Computed values

According to HSE06 hybrid DFT, S migration by the interstitial mechanism in HfO2 (Pca21) (path: the lowest for long-range travel along one line, charge +2) (remark: a rival form or path lies close; not checked against measurements) has a ΔP_min, lowest principal value of the transition-state elastic dipole tensor less the orientational average of the ground-state one (P > 0 for expansion) of -5.3 eV, a ΔP2 (ΔP1 ≤ ΔP2 ≤ ΔP3), principal values of the saddle-point elastic dipole minus the orientation-averaged ground-state dipole, positive = expansive of 1.9 eV and a max. principal value of the migration dipole tensor, transition state minus orientational average of the ground state (> 0 for expansion) of 20.6 eV.